First-principles data

reaction Ir(Me-amd)(CO)2* + H* → Ir(CO)2* + HMe-amd* on Al/Ir-terminated IrAl(110), HMe-amd: N,N'-dimethylacetamidine, Me-amd: N,N'-dimethylacetamidinate by harmonic transition-state theory on r2SCAN+rVV10//rev-vdW-DF2 (remark: the same calculation in rev-vdW-DF2 missed its lab check on barriers; the saddle is only one stage's, and another may be higher; DFT didn't follow the whole path) -> lg(k$_f$/s⁻¹) at 200 °C, site-normalised, unit coverages 1.6, lg(k$_f$/s⁻¹) at 300 °C, site-normalised, unit coverages 3.5, lg(k$_f$/s⁻¹) at 400 °C, site-normalised, unit coverages 4.9, common logarithm of the rate constant of the back reaction in s⁻¹ per site, at 300 °C and unit coverages 6.7
α-AlF3(01-12) with one added AlF3 unit, reaction Al(Me2amd)* + F* + H(Me2amd)(g) → Al(Me2amd)2* + HF(g) (Me2amd = N,N'-dimethylacetamidinate) at the added Al atom (originally bonded to 5 F), 1.92 nm² cell by rev-vdW-DF2//r2SCAN+rVV10 (remark: not checked against measurements; a state may be metastable) -> ΔE of ligand uptake -0.12 eV
tricarbonyl(2,3-dimethylbutadiene)ruthenium adsorbed on Si0.5Ge0.5(100)-(2×1), with one H on each dimer atom, coverage 0.82 per nm², intact by r2SCAN+rVV10 (remark: not checked against measurements; one random arrangement of the alloy) -> adsorption energy (negative if bound) -0.58 eV
isolated Mo adatom on Co(0001) whose top layer contains Pb at a fraction of 1/4 by RPBE (remark: the adatom is metastable, as it's lower once it enters or rearranges the surface; the added element's arrangement is assumed) -> adatom–Co bond length (shortest) at the most stable site 2.32 Å, elevation above the unadsorbed surface's outermost atom at the energetically lowest site 0.51 Å, Bader charge at the lowest-energy site 0.22 e, absolute Hirshfeld spin moment of the adatom at its most stable site 0.15 Bohr magnetons
a-InGaZnO$_4$, Zn atom (bonded to 4 O; 3.83 Å from the defect) at an O vacancy (charge +2; the missing O was bonded to 2 In and 1 Ga; nearest metals Ga at 2.4 Å, In at 2.5 Å, In at 2.5 Å, Ga at 3.0 Å and Zn at 3.1 Å) by HSE06 on r2SCAN geometries (remark: such values missed their lab check; a learned potential made the glass) -> ⁶⁷Zn C_Q 28.7 MHz
wz-GaN with a cation-site La concentration of 25%, stress-free, one quasi-random Ga36La12N48 cell by HSE06 (remark: not checked against measurements) -> cell parameter a 3.386 Å, c lattice parameter 5.412 Å
gaseous Re(O)Me, name: methyloxorhenium by ωB97M-V//ωB97X-D3(BJ) -> ionisation energy (vertical) 8.46 eV
CHCCHCHCCH/Mo(111) by rev-vdW-DF2 -> minimum adsorbate–surface C–Mo distance 2.22 Å, maximum C-C bond length within the adsorbate 1.48 Å